rev-vdW-DF2 run on bare Cu(100), ordered monolayer of the phosphonic acid C11H25O3P (R-PO(OH)2 → RPO3H* + ½ H2, R = undecyl), 5.26 molecules per nm², 2 per cell (remark: this kind of calculation missed its lab check; a proton has passed between the heads, so the equation gives their average form) finished: monolayer height, measured from the uncoated surface's highest atom to the molecules' highest atom with H omitted = 16.0 Å